First-principles data

As1 Ge1 Y2(010) surface (No. 63), 11.1 Å film | PBEsol | E_vac − EF: 4.0 eV
O1 Zr2, (010)-oriented film, about 8 Å thick | r2SCAN | E_vac − EF: 3.8 eV
RuNi2Cu2Al5, (110) film, about 8 Å thick (on the ordered crystal's own axes) | PBEsol | E_vac − EF: 4.8 eV
Fe8 Ga1(110) surface (No. 139), 11.9 Å film | PBEsol | E_vac − EF: 5.1 eV